DFT results

The etch step *CuF + *F → CuF2(g) (the Cu is an adatom, and takes F from the terrace) on Cu(100) with its terrace covered by 3.9 F per nm² (lateral cell area of 1.01 nm²) was studied in r2SCAN+rVV10 (remark: not checked against measurements), where its ΔE to the adsorbed final state, prior to desorption equals -0.18 eV.

the electron-impact fragmentation of GeF2(NH2)2 gas into the positive ion GeF2(NH2)⁺ and the negative ion NH2⁻ was studied in ωB97M-V//ωB97X-D3(BJ) (remark: not checked against measurements), where its thermochemical threshold at 0 K equals 11.61 eV.

Within ωB97M-V//ωB97X-D3(BJ), gaseous P(OMe)3 (name: trimethoxyphosphine) is found to have a ΔE for cation relaxation from the neutral equilibrium structure of -1.04 eV.

the gas-phase dissociative ionization e⁻ + SnCl2Br → SnCl2⁺ + Br + 2 e⁻ was studied in CCSD(T)//ωB97X-D3(BJ) (remark: not checked against measurements), where its thermochemical threshold at 0 K equals 11.26 eV.

gaseous HfF2(NMe2)2 (name: bis(dimethylamido)difluorohafnium) was studied in PBE0-D3(BJ)//ωB97X-D3(BJ) (remark: not checked against measurements), where its first vertical ionization energy equals 8.21 eV and its adiabatic ionisation energy equals 7.51 eV.

Within LAK on r2SCAN geometries, an O atom (bonded to 1 In, 1 Ga and 2 Zn; 3.96 Å from the defect) at interstitial H (charge +1; as a hydroxyl; nearest metals Ga at 2.4 Å, Ga at 2.5 Å, Zn at 2.7 Å, Ga at 3.0 Å and Ga at 3.1 Å) in InGaZnO4 in the amorphous phase (remark: such values missed their lab check; a learned potential made the glass) is found to have a nuclear quadrupole coupling constant C_Q of ¹⁷O of 2.98 MHz.

Within ωB97X-D3(BJ), gaseous SiH(OH)⁻ (doublet, anion of: hydrido(hydroxo)silicon) is found to have a Si(center)–H(ligand) distance of 1.545 Å, a r(Si-O) of 1.754 Å and a H–Si–O angle of 95 degrees.

palladium at the commensurate interface between Cu(111) and the Ta-terminated (0001) surface of trigonal Ta2N (one solute atom per 0.72 nm², with Ta2N strained -1.2% and -1.2% to fit a 13:9 surface-cell match at 13.9° rotation) was studied in DFT (r2SCAN) (remark: this method missed its lab check; an idealized interface, with no sites tried inside the Ta2N; the conductor would break within itself first), where its Δ(2γ_int) per solute atom in the Rice-Wang model, solute on the Cu fracture surface (negative = embrittling) equals -0.12 eV and its ΔW_sep (solute on the Cu fracture surface) equals -0.03 J/m^2.

Within rev-vdW-DF2, an adlayer of CN on Si-terminated NbSi2(10-12) (1.53 nm² cell) (remark: not checked against measurements; lies above a mixture of thinner and denser layers in rev-vdW-DF2) is found to have a mean formation energy per adsorbate at 7.8 per nm², referenced to CH4(g), NH3(g) and H2(g) of 2.36 eV.

Within PBE0-D3(BJ)/SMD//B3LYP-D4, aqueous-phase Mo–O bond scission via O-attack of NH2OH on the MoO3 model cluster MoO2(OH)-OMoO2OH (3 additional explicit waters, etchant concentration 1 mol/L, via initial coordination of the entering group to the metal) (remark: this method missed its lab check; includes the metal's uptake of water; the metal may hold too few waters; forms with a further bridge, which can be much lower, were left out) is found to have a free energy of the pre-reaction complex with respect to the isolated reactants at 25 °C of -51.1 kJ mol⁻¹, a Gibbs energy of activation for TS1 measured from the separated reactants (Mo-O formation and H transfer, 25 °C) of -17.4 kJ mol⁻¹, a ΔG of the intermediate vs. separated reactants (bond intact, new ligand other than H2O on the metal, 25 °C) of -24.0 kJ mol⁻¹ and a Gibbs free energy of the product complex relative to the separated reactants at 25 °C of -6.0 kJ mol⁻¹.

The reaction OH* + EtSH → SEt* + H2O (surface group's replacement) on hydroxylated bixbyite Y2O3(111), with 3.1 bridging OH per nm² (1.94 nm² cell) was studied in ωB97M-V//r2SCAN+rVV10 (remark: not checked against measurements; the product isn't quite the equation's; the saddle may be that of another motion), where its forward reaction barrier from the adsorbed state equals 0.04 eV, its relative energy of the transition state (zero = separated reactants) equals -0.71 eV, its reverse activation energy from the adsorbed products equals 0.04 eV and its overall activation energy, largest rise from any state to a later one, with desorption included equals 0.50 eV.

the aqueous conversion of [Ni(C4H5NO4)(H2O)3] (octahedral, triplet, ligand bound by 1 amine N and 2 carboxyl O) to [Ni(C4H5NO4)(H2O)4] (octahedral, triplet, ligand bound by 1 amine N and 1 carboxyl O) (balanced by liquid water; ligand, in any protonation state: iminodiacetate) was studied in r2SCAN-D4/SMD//B3LYP-D4 with no outer waters (remark: not checked against measurements), where its Gibbs energy change under standard-state conditions at 25 °C equals 32.5 kJ mol⁻¹.

Within r2SCAN-D4//PBE0-D3(BJ), the gas-phase reaction Al(dmae)3 → Al(dmae)2 + dmae (dmae: 2-dimethylaminoethoxo) (remark: not checked against measurements) is found to have a DH_298 (bond dissociation enthalpy) of 461.5 kJ mol⁻¹.

The reaction SiMe3Cl → SiC3H9* + Cl* (SiMe3Cl = chlorotrimethylsilane) on bare W(110) (1.13 nm² cell, gas at 10 Pa) was studied in transition-state theory on optB88-vdW//r2SCAN+rVV10 (remark: r2SCAN+rVV10 missed its lab check on sticking probabilities; with estimated vibrations), where its base-10 logarithm of the unimolecular rate constant from the adsorbed state in s⁻¹ at 250 °C equals 6.6.

Within HSE06 + transition-state theory with r2SCAN prefactors, interstitial H in amorphous In-Ga-Zn oxide (In:Ga:Zn = 1:1:2) (162-atom sample no. 8) (remark: a learned potential made the glass; the activation energy is too high, to judge by measurements) is found to have an activation energy E_a for diffusion of the defect with charge +1 between 100 and 400 °C of 1.05 eV and a log D_0 (base 10, D_0 in cm²/s) from the Arrhenius relation D = D_0 exp(-E_a/kT), q = +1, 100 to 400 °C of -2.1.

Anti-site disordering in Al6Re (Cmcm) (long-range atomic order 0.00, ordered limit 1, random limit 0) was studied in DFT (PBEsol) (remark: the perfect host distorts too; the lattice partly rebuilt itself on relaxing; a cell changed shape, which a film might not allow; not fully relaxed), where its volumetric mass density equals 5.06 g/cm3 and its (V − V_perfect)/V_perfect at equal number of lattice sites (uncertainty ≥ 0.5 pp) equals 1.6 %.